hexagonal SnRbIO6 (P6_322) / DFT (r2SCAN) / electron density of states mass: 0.62 m_e / effective density of conduction states at 300 K: 1.2e+19 per cm³ / distance to the next conduction band: 0.22 eV / hole mass: 7.7 m_e / hole density of states mass: 8.5 m_e / effective density of valence states at 300 K: 6.2e+20 per cm³
tetragonal Pt3MgLa2P4 (P-4m2) / DFT (r2SCAN) / reflectance (450 nm): 43 % / reflectance (550 nm): 42 % / reflectance (633 nm): 42 % / reflectance (650 nm): 42 %